DFT results

Calculations on conversion of the ring substituent C(CH)(CH3) to C(C)(CH3) in adsorbed cyclo[C(C(CH)(CH3))CHCHC(CH2)CHCH] by O*, with formation of OH*, on Ru(10-11) with RPBE//rev-vdW-DF2 yield an E_act vs. separately adsorbed reactants of 1.54 eV.
Calculations on the surface step MoCl* + H* → Mo* + HCl* on a Mo(321) surface with r2SCAN+rVV10//rev-vdW-DF2 (remark: the same calculation in rev-vdW-DF2 missed its lab check; probably too high; only an estimate, as no saddle converged; the top lies below the separated reactants or products) yield an E_act vs. separately adsorbed reactants of 2.52 eV.